Simulation summary

Crystal; Space group; Theory; Density of states at the Fermi level [per eV per atom]
tetragonal Ag₃Mg; I4/mmm; DFT (r2SCAN); 0.27
monoclinic Ga₁₁ZnCo₄; P2/m; DFT (r2SCAN); 0.35
W2Ni5Pt5; C2/m; DFT (r2SCAN); 0.75
trigonal OsFeTlO₆; P312; r²SCAN+U; 0.35